r²SCAN+rVV10 run on Mg₂CdSe₃ (Cc) finished: density ρ = 4.11 g/cm^3, energy above the convex hull of competing phases = 17 meV atom⁻¹, cohesive energy per atom = 3.39 eV/atom
r²SCAN+rVV10 run on Ba5Ga6O14 (Cmc21) finished: density ρ = 5.53 g/cm^3, energy above the convex hull of competing phases = 36 meV atom⁻¹, cohesive energy per atom = 5.32 eV/atom
r²SCAN+rVV10 run on Ca₃Al₂O₆ (R3̄) finished: density ρ = 3.02 g/cm^3, energy above the convex hull of competing phases = 65 meV atom⁻¹, cohesive energy per atom = 6.12 eV/atom; vs expt.: Ca3Al2O6 (cubic, Pa-3): density = 3.04 g/cm³ (298 K)
r2SCAN run on Si₂BP (I4̄2d) finished: density ρ = 2.68 g/cm^3, energy above the convex hull of competing phases = 36 meV atom⁻¹, cohesive energy per atom = 4.93 eV/atom